Simulation summary

* reduced-density amorphous InGaZnO4 (ρ = 5.24 g cm⁻³), O atom (bonded to 1 In, 1 Ga and 1 Zn at 1.79 to 2.15 Å), defect-free quenched configuration #6: r2SCAN with semicore states (remark: such values missed their lab check; a learned potential made the glass) ¹⁷O quadrupolar coupling constant C_Q 3.96 MHz